DFT results

Compound  Symmetry  System  Method  Remark  Result
Ca3 Pb1  No. 221  -  DFT-PBEsol  doubtful  density of states N(E) averaged over approximately E$_{F}$ ± 0.4 eV 0.370 states/eV per atom
Ba$_{2}$FeNbO$_{6}$ (BFN)  No. 123  neutral O vacancy ($\mathrm{V_{O}}$) (next to 2 Nb), 30-atom simulation cell  DFT-r2SCAN  not the ground state  density of states N(E) averaged over approximately E$_{F}$ ± 0.4 eV 0.203 states/eV per atom; spin polarization near the Fermi level -43.97 %; total spin magnetic moment of the cell 12.56 μ_B; maximum spin magnetic moment on a single atom 3.497 μ_B